Computed values

## cubic VPb (P2_13, cubic)
r²SCAN+SOC results
density of states within about 0.2 eV of the Fermi level: 0.756 states/eV per atom

## tetragonal CaAg6Si2 (P4/mmm, tetragonal)
r2SCAN results
density of states within about 0.2 eV of the Fermi level: 0.275 states/eV per atom
elastic constant C11: 129.5 GPa
elastic constant C13: 79.81 GPa
elastic constant C44: 46.11 GPa

## Mo8Cr (I4/mmm), +2% biaxial strain in the (001) plane
PBEsol+SOC results
density of states within about 0.2 eV of the Fermi level: 0.673 states/eV per atom

## tetragonal Ti3Mo5 (P4/mmm, tetragonal)
r²SCAN+SOC results
density of states within about 0.2 eV of the Fermi level: 1.054 states/eV per atom

## orthorhombic Sr2AuAl (Amm2, orthorhombic)
PBEsol results
density of states within about 0.2 eV of the Fermi level: 0.826 states/eV per atom
mean Fermi velocity: 3.688 10⁵ m/s
shear modulus (Hill average): 11.36 GPa
Young's modulus (Hill average): 30.69 GPa
Poisson's ratio (Hill average): 0.350
longitudinal speed of sound in a polycrystal: 3.015 km/s

## TiRh4In3 (I4/mmm)
r²SCAN-L results
density of states within about 0.2 eV of the Fermi level: 0.452 states/eV per atom

## hexagonal K2Cd (P6/mmm, hexagonal), on the lattice of K2Ag
PBEsol results
remark: doubtful
density of states within about 0.2 eV of the Fermi level: 0.735 states/eV per atom
mean Fermi velocity: 5.027 10⁵ m/s

## trigonal Co3Ni2Cu (P3m1, trigonal)
MGGAC results
density of states within about 0.2 eV of the Fermi level: 0.781 states/eV per atom
spin polarisation near the Fermi level: -65.32 %
largest spin moment on one atom: 1.977 μB

## trigonal Ni3Sn4 (P-3m1, trigonal), on the lattice of Ge3Sn4
BEEF-vdW results
remark: doubtful: the average over energy may be far from the value at the Fermi level itself, and can even change the other way
density of states within about 0.2 eV of the Fermi level: 0.633 states/eV per atom

## trigonal NbSnS3Se (P3m1, trigonal), on the lattice of NbPtS3Se
r2SCAN results
density of states within about 0.2 eV of the Fermi level: 0.344 states/eV per atom

## tetragonal Pd2CuGa (P4/mmm, tetragonal), +1.6% biaxial strain in the (001) plane, other dimensions held
MGGAC results
density of states within about 0.2 eV of the Fermi level: 0.195 states/eV per atom
mean Fermi velocity: 6.253 10⁵ m/s

## hexagonal LaNiGe (P6_3/mmc, hexagonal)
MGGAC results
density of states within about 0.2 eV of the Fermi level: 0.999 states/eV per atom

## tetragonal AgIn4 (I4_1/a, tetragonal)
WC results
density of states within about 0.2 eV of the Fermi level: 0.440 states/eV per atom

## monoclinic NbTe2, +3% biaxial strain in the (010) plane
WC results
density of states within about 0.2 eV of the Fermi level: 0.461 states/eV per atom

## rhombohedral FeCo5Pd (R3m, rhombohedral), -0.8% uniaxial strain along [11-20]
r2SCAN results
density of states within about 0.2 eV of the Fermi level: 0.839 states/eV per atom
spin polarisation near the Fermi level: -67.37 %
largest spin moment on one atom: 2.827 μB

## hexagonal Pt2PbGe2 (P6_3/mmc, hexagonal)
HSE06 results
density of states within about 0.2 eV of the Fermi level: 0.296 states/eV per atom

## β-WB, -0.8% uniaxial strain along [010]
AM05 results
density of states within about 0.2 eV of the Fermi level: 0.390 states/eV per atom
mean Fermi velocity: 6.630 10⁵ m/s

## orthorhombic NbRh2Co (Ama2, orthorhombic)
r2SCAN results
density of states within about 0.2 eV of the Fermi level: 0.730 states/eV per atom
shear modulus (Hill average): 130.5 GPa
Young's modulus (Hill average): 336.5 GPa
Poisson's ratio (Hill average): 0.289
longitudinal speed of sound in a polycrystal: 6.358 km/s
transverse speed of sound in a polycrystal: 3.461 km/s

## rhombohedral KTcBr6 (R-3, rhombohedral)
PBEsol results
remark: doubtful: a missing or small moment may come from starting with too little spin, or none
density of states within about 0.2 eV of the Fermi level: 1.219 states/eV per atom

## AgZn5 (Cmmm), -2.4% biaxial strain in the (001) plane
r2SCAN results
density of states within about 0.2 eV of the Fermi level: 0.283 states/eV per atom
mean in-plane stress, positive in tension: -2.836 GPa

## orthorhombic MoRu5 (Cmmm, orthorhombic), +1% biaxial strain in the (001) plane
PBEsol results
density of states within about 0.2 eV of the Fermi level: 1.091 states/eV per atom
energy relative to the unstrained cell: 3.444 meV/atom
mean in-plane stress, positive in tension: 4.421 GPa

## monoclinic TiAu6Sn (C2/m, monoclinic), +1.5% biaxial strain in the (001) plane
PBEsol results
density of states within about 0.2 eV of the Fermi level: 0.505 states/eV per atom
energy relative to the unstrained cell: 2.980 meV/atom
mean in-plane stress, positive in tension: 1.805 GPa

## Hf5Cd4Al (P4/mmm), +0.5% biaxial strain in the (001) plane
HSE06 results
density of states within about 0.2 eV of the Fermi level: 0.713 states/eV per atom
energy relative to the unstrained cell: 0.476 meV/atom
mean in-plane stress, positive in tension: 0.378 GPa

## tetragonal BaAg2SnSi (I4mm, tetragonal)
HSE06 results
density of states within about 0.2 eV of the Fermi level: 0.314 states/eV per atom